DFT results

monolayer WSSe (S side down) contacted by Os (0001) was studied in r2SCAN+rVV10, where its work of adhesion W<sub>adh</sub> for rigid separation equals 1.52 J m-2, its monolayer–substrate separation equals 2.33 Å, its contact work function equals 5.36 eV and its vacuum level change (sheet-covered minus bare surface) equals -1.44 eV. IrRh (R-3m, no. 166) was studied in r2SCAN meta-GGA, where its volume equals 13.9 Å³ per atom.